Computed values

the aqueous cleavage of the Ge-Sn bond of GeH2(OH)-SnH3 (a cluster model of GeSn) by OH⁻ (3 further explicit waters, etchant at 1 mol/L, direct path with no adduct) was studied in PBE0-D3(BJ)/SMD//B3LYP-D4 (remark: this method missed its lab check; the change with temperature is unreliable), where its base-10 logarithm of the per-bond Eyring rate in s⁻¹ at 80 °C and an etchant concentration of 1 mol L⁻¹ equals -0.1.
Within r2SCAN-D4/SMD//B3LYP-D4, Ti–O bond cleavage in Ti(OH)3-OTi(OH)3 (TiO2 cluster model) by HF2⁻ and NH4⁺ in aqueous solution (reactants plus 3 explicit H2O, preformed etchant complex conc. 1 M, incoming group attaches to the metal first) (remark: this method missed its lab check; the change with temperature is unreliable; the metal has fewer neighbors than in many solids, so may react far more easily than its film; the metal may hold too few waters; ωB97M-V's barriers on metals are below measured ones; forms with a further bridge, which can be much lower, were left out) is found to have a per-bond log10 TST rate (rate in s⁻¹) for 1 M preassociated etchant at T = 80 °C of 5.7.
the aqueous cleavage of the Al-O bond of AlF2(H2O)-OAl(OH)2(H2O) (a cluster model of Al2O3) by HF2⁻ (3 further explicit waters, etchant at 1 mol/L, a path on which the metal first binds the new group) was studied in LC-ωPBE-D3(BJ)/SMD//B3LYP-D4 (remark: this method missed its lab check; the change with temperature is unreliable; the metal has fewer neighbors than in many solids, so may react far more easily than its film; the metal may hold too few waters; ωB97M-V's barriers on metals are below measured ones; forms with a further bridge, which can be much lower, were left out), where its base-10 logarithm of the per-bond Eyring rate in s⁻¹ at 80 °C and an etchant concentration of 1 mol L⁻¹ equals 8.1.
Si-Si bond oxidation by H2O2 in water (silicon cluster model SiH2(OH)-SiH2SiH3) (extra explicit H2O: 3, etchant: 1 mol/L, reaction type: multistep oxidation) was studied in DLPNO-CCSD(T)/CBS//B3LYP-D4 plus ωB97M-V/SMD solvation (remark: this method missed its lab check; the change with temperature is unreliable), where its base-10 logarithm of the per-bond Eyring rate in s⁻¹ at 80 °C and an etchant concentration of 1 mol L⁻¹ equals -4.7.
Within DLPNO-CCSD(T)/CBS//B3LYP-D4 plus ωB97M-V/SMD solvation, Si-O scission by HF with HCl (aqueous, SiO2 modeled as the cluster Si(OH)F2-OSiH3) (associative reaction path, 1 M etchant as a preformed complex, 3 added explicit waters) (remark: this method missed its lab check; the change with temperature is unreliable) is found to have a per-bond log10 TST rate (rate in s⁻¹) for 1 M preassociated etchant at T = 80 °C of 3.9.
Within PBE0-D3(BJ)/SMD//B3LYP-D4, the aqueous cleavage of the Si-Si bond of SiH2(OH)-SiH2BH3⁻ (a cluster model of boron-doped silicon) by F⁻ (microsolvated by 3 extra waters, 1 mol/L etchant, associative route) (remark: this method missed its lab check; the change with temperature is unreliable; continuum solvation is poor at so high a charge) is found to have a base-10 logarithm of the per-bond Eyring rate in s⁻¹ at 80 °C and an etchant concentration of 1 mol L⁻¹ of -7.8.
the aqueous cleavage of the B-O bond of B(OH)2-OPO(OH)2 (a cluster model of borophosphosilicate glass) by OH⁻ (microsolvated by 3 extra waters, 1 mol/L etchant, associative route) was studied in PBE0-D3(BJ)/SMD//B3LYP-D4 (remark: this method missed its lab check; the change with temperature is unreliable), where its base-10 logarithm of the per-bond Eyring rate in s⁻¹ at 80 °C and an etchant concentration of 1 mol L⁻¹ equals 7.9.
Within r2SCAN-D4/SMD//B3LYP-D4, the aqueous oxidation of the Si-Si bond of SiH2(OH)-Si(OH)3 (a cluster model of silicon) by HO2⁻ (3 further explicit waters, etchant at 1 mol/L, multistep oxidation) (remark: this method missed its lab check; the change with temperature is unreliable) is found to have a base-10 logarithm of the per-bond Eyring rate in s⁻¹ at 80 °C and an etchant concentration of 1 mol L⁻¹ of 9.8.
F⁻-induced Si–Si bond scission in the silicon model cluster Si(OH)F2–SiH3 in water (microsolvated by 3 extra waters, 1 mol/L etchant, associative route) was studied in PBE0-D3(BJ)/SMD//B3LYP-D4 (remark: this method missed its lab check; the change with temperature is unreliable), where its base-10 logarithm of the per-bond Eyring rate in s⁻¹ at 80 °C and an etchant concentration of 1 mol L⁻¹ equals 1.5.
Within ωB97M-V/C-PCM//B3LYP-D4, F⁻-induced Si–Si bond scission in the silicon model cluster Si(OH)3–SiH3 in water (microsolvated by 2 extra waters, 1 mol/L etchant, associative route) (remark: this method missed its lab check; the change with temperature is unreliable; B3LYP-D4 and ωB97M-V disagree, so the saddle may be misplaced) is found to have a base-10 logarithm of the per-bond Eyring rate in s⁻¹ at 80 °C and an etchant concentration of 1 mol L⁻¹ of 7.0.
the wet-chemical oxidation of SiGe by aqueous peracetic acid as modeled at the Si-H bond of the SiH2(GeH3)-H cluster (extra explicit H2O: 3, etchant: 1 mol/L, reaction type: multistep oxidation) was studied in r2SCAN-D4/SMD//B3LYP-D4 (remark: this method missed its lab check; the change with temperature is unreliable), where its base-10 logarithm of the per-bond Eyring rate in s⁻¹ at 80 °C and an etchant concentration of 1 mol L⁻¹ equals -1.1.
Within ωB97M-V/C-PCM//B3LYP-D4, the aqueous oxidation of the Ge-H bond of GeH(GeH3)2-H (a cluster model of germanium) by H2O2 with H3O⁺ (extra explicit H2O: 3, etchant: 1 M and preassociated, oxidation: single-step) (remark: this method missed its lab check; the change with temperature is unreliable; ωB97M-V's barriers for Ge and SiGe are far above those from measured etch rates) is found to have a per-bond log10 TST rate (rate in s⁻¹) for 1 M preassociated etchant at T = 80 °C of -8.3.
the reaction of the OH⁻ anion with GaF2(H2O)–OGa(OH)2(H2O) (model compound for Ga2O3) that cleaves the Ga–O linkage in water (microsolvated by 3 additional H2O, c(etchant) = 1 mol/L, bond hydrolysis) was studied in PBE0-D3(BJ)/SMD//B3LYP-D4 (remark: this method missed its lab check; the change with temperature is unreliable; the metal has fewer neighbors than in many solids, so may react far more easily than its film; the metal may hold too few waters; ωB97M-V's barriers on metals are below measured ones; forms with a further bridge, which can be much lower, were left out), where its base-10 logarithm of the per-bond Eyring rate in s⁻¹ at 80 °C and an etchant concentration of 1 mol L⁻¹ equals 9.0.
Within LC-ωPBE-D3(BJ)/SMD//B3LYP-D4, the aqueous cleavage of the In-N bond of [In(OH)3-NH2]⁻ (a cluster model of InN in an alkali) by HF with H3O⁺ (reactants plus 3 explicit H2O, preformed etchant complex conc. 1 M, incoming group attaches to the metal first) (remark: this method missed its lab check; the change with temperature is unreliable; the metal has fewer neighbors than in many solids, so may react far more easily than its film; the metal may hold too few waters; ωB97M-V's barriers on metals are below measured ones) is found to have a per-bond log10 TST rate (rate in s⁻¹) for 1 M preassociated etchant at T = 80 °C of 5.5.
Within ωB97M-V/C-PCM//B3LYP-D4, the aqueous cleavage of the Ge-Si bond of GeH(GeH3)(SiH3)-SiH3 (a cluster model of SiGe) by HF2⁻ (3 further explicit waters, etchant at 1 mol/L, direct path with no adduct) (remark: this method missed its lab check; the change with temperature is unreliable; ωB97M-V's barriers for Ge and SiGe are far above those from measured etch rates) is found to have a base-10 logarithm of the per-bond Eyring rate in s⁻¹ at 80 °C and an etchant concentration of 1 mol L⁻¹ of -14.7.
Within r2SCAN-D4/SMD//B3LYP-D4, the reaction of the HF2⁻ anion with Si(NH2)3–N(CH3)SiH3 (model compound for SiCN) that cleaves the Si–N linkage in water (microsolvated by 3 extra waters, 1 mol/L etchant, associative route) (remark: this method missed its lab check; the change with temperature is unreliable; probably overstates the barrier, as another protonated group would leave first; ωB97M-V's Si-N barriers are far below those from measured etch rates) is found to have a base-10 logarithm of the per-bond Eyring rate in s⁻¹ at 80 °C and an etchant concentration of 1 mol L⁻¹ of 4.3.